DFT results

When the (11-20) surface of HfWSi2C4 (P3m1) (4.8 Å film) is calculated with r2SCAN, the surface energy is 1.83 J/m².
We ran HSE06 on Se_I (site 1 of 2) in ordered Rb0.5K0.5PbI3 (R3, no. 146) (site fraction 1/18) and found that its substitution energy E_sub is 1.92 eV.
We ran rev-vdW-DF2 on a 2D sheet of ZrSnSe4 (P2/m, no. 10) (1 layer thick) and found that its calculated band gap Eg is 0.00 eV.
We ran HSEsol+SOC on a sheet of W4MoS7Se3 (Cm) (1 layer) (remark: doubtful) and found that its ionisation energy is 5.82 eV.
We ran r²SCAN+D3(BJ)-ATM on the (11-20) surface of Ba2PtGa (R3m) (4.5 Å film) and found that its surface energy is 0.52 J/m².
When the (11-20) facet of pilsenite (Bi4Te3) (d_slab = 9.0 Å) is calculated with LDA, the ionisation energy is 4.45 eV.
We ran HSE06 on a (110) film of Sc3RuAg2 (about 9 Å thick (on the ordered crystal's own axes)) and found that its D(E) averaged from about 0.2 eV below to about 0.2 eV above EF is 0.619 states/eV per atom.
We ran MGGAC on the (001) facet of Al2V2O7 (C2/c, no. 15) (d_slab = 4.8 Å) and found that its calculated band gap Eg is 1.01 eV.
We ran r²SCAN+D3(BJ) on neutral H_i in ordered PtSSe0.5Te0.5 (P3m1, no. 156) (36-atom host supercell) and found that its D(E) averaged from about 0.4 eV below to about 0.4 eV above EF is 0.223 states/eV per atom.
When the (10-10) facet of TiRhAs (P-62m, no. 189) (d_slab = 16.7 Å) is calculated with r²SCAN+SOC, the work function φ is 3.90 eV.
When the (11-20) facet of Zr2TiVN4 (R3m, no. 160) (d_slab = 7.7 Å) is calculated with HSE03, the D(E) averaged from about 0.2 eV below to about 0.2 eV above EF is 0.391 states/eV per atom.
We ran SevenNet-l3i5 (machine-learned potential) on W2ReMoSn2 (Cmcm) and found that its B0 is 136 GPa.